First-principles data

[r2SCAN+rVV10] orthorhombic SrCN2 (strontium cyanamide) (Pnnm): total (electronic + ionic) dielectric constant = 7.2
[r2SCAN] orthorhombic WMgHoLiN4 (Pna21): total (electronic + ionic) dielectric constant = 11.0
[r2SCAN+U, with HSE06's ε∞] Cu2Ge3O8 (C2/m): total (electronic + ionic) dielectric constant = 10.5
[r2SCAN] orthorhombic gallium aluminum oxide (GaAlO3) (Pna21): total (electronic + ionic) dielectric constant = 11.8
[r2SCAN] SiP3H (R3): total (electronic + ionic) dielectric constant = 9.9
[r2SCAN] orthorhombic titanium tin oxide (TiSn3O8) (Cmmm): total (electronic + ionic) dielectric constant = 19.6
[r2SCAN+rVV10] BaCdSiS4 (Ama2): total (electronic + ionic) dielectric constant = 8.6
[r2SCANh] orthorhombic Au2CdMgCs2Te4 (C222): total (electronic + ionic) dielectric constant = 10.2
[r2SCAN] orthorhombic Be4Ba3Si4B4O21 (Pmn21): total (electronic + ionic) dielectric constant = 9.0
[r2SCANh] LiAlTiO4 (P4322): total (electronic + ionic) dielectric constant = 18.5
[r2SCAN, with HSE06's ε∞] pyrochlore gadolinium stannate: total (electronic + ionic) dielectric constant = 18.1
[r2SCAN] triclinic MgWO4 (magnesium tungstate) (P-1): total (electronic + ionic) dielectric constant = 5.0 [experiment: MgWO4 (P2/c): static permittivity 18 (298 K, eps11 component, 5-500 kHz)]
[r2SCANh] 3C-silicon carbide (F-43m): total (electronic + ionic) dielectric constant = 9.6 [experiment: static permittivity 9.7 (3C, 298 K)]
[r2SCAN+rVV10] orthorhombic In3CdAsSe4 (C2221): total (electronic + ionic) dielectric constant = 11.2
[r2SCAN] rhombohedral ScAlO3 (scandium aluminate) (R3c): total (electronic + ionic) dielectric constant = 14.9
[r2SCAN] cubic HfP2O6 (Pa-3): total (electronic + ionic) dielectric constant = 8.3